First-principles data

crystal & space group & case & functional & remark & result \\
\hline
Cr$_{12}$FeRu$_{2}$ & I4/m, #87 & - & PET-OMat-S (machine-learned potential) & - & bulk modulus K 217 GPa \\
TiPt2Al4 & R-3m & (10-11) surface, 10.9 Å film & HSE12s & - & DOS within ~0.2 eV of E$_{F}$ 0.254 states/eV per atom; electron spin polarization in an energy window around E$_{F}$ -11.49 %; largest single-site spin moment (m$_{max}$) 0.939 μB \\
hcp nickel & - & iron at a substitutional site (FeNi), 1 in 36 & r2SCAN & - & DOS within ~0.4 eV of E$_{F}$ 1.334 states/eV per atom; electron spin polarization in an energy window around E$_{F}$ -77.12 %; total magnetic moment per cell 26.46 μB; largest single-site spin moment (m$_{max}$) 3.125 μB \\
HfS3 & P21/m & Ru substituting for S (site 2 of 3), 16.7% Ru & r2SCAN+rVV10 & doubtful: the moment doesn't fit the electron count, so bands are partly filled on this k-mesh & theoretical electronic gap between occupied and empty levels 0.000 eV \\
Hf$_{2}$MnO$_{3}$ & P$\bar{6}$2c, #190 & - & r2SCAN+rVV10 & doubtful & electron spin polarization in an energy window around E$_{F}$ 55.29 % \\
wurtzite-stannite Cu$_{2}$HgSiS$_{4}$ & - & chromium substitutional on mercury (CrHg), 1 in 4 & optB88-vdW & - & total magnetic moment per cell 4 μB; largest single-site spin moment (m$_{max}$) 3.817 μB \\
Nb$_{5}$IrRh$_{4}$ & P4/mmm, #123 & - & SevenNet-0 (machine-learned potential) & - & lowest Γ-point phonon frequency excluding acoustic modes (imaginary reported as negative) 37.84 1/cm \\
(1 1 0)-oriented Au$_{2}$CuSn$_{4}$ surface & C2/m, #12 & 3.9 Å film & HSE06 & doubtful: it includes the strain energy of another functional's geometry & E$_{surf}$ 0.56 J m-2 \\
GeCr$_{2}$VSe$_{6}$ & R3, #146 & neutral missing vanadium atom (Va$_{\mathrm{V}}$), 40-atom cell & HSE03 & - & total magnetic moment per cell 29 μB; largest single-site spin moment (m$_{max}$) 3.180 μB \\
FeB-type zirconium monogermanide & - & hafnium substitutional on zirconium (HfZr), 1 in 16 & r2SCAN & - & substitution energy E$_{sub}$ 0.39 eV \\
BaPbTa$_{15}$O$_{32}$ & R3, #146 & - & LAK & - & DOS within ~0.4 eV of E$_{F}$ 0.167 states/eV per atom \\
BaCuGe3 & I4mm & (100) surface, 4.5 Å film & r2SCAN+SOC & - & work function φ 3.63 eV \\